First-principles data

## tetragonal Li3PaO4 (100) surface (I4/mmm, #139)
DFT (r2SCAN) results
specific surface energy: 0.77 J/m^2

## orthorhombic Cr3BO6 (Pnma, #62)
hybrid DFT (HSE06) results
thermal-conductivity-weighted median phonon mean free path at 300 K from HSE06 BTE calculations: 122.9 nm
relative contribution of four-phonon processes to the scattering of heat-carrying modes at 300 K, from the Boltzmann transport equation with HSE06: 1.8 %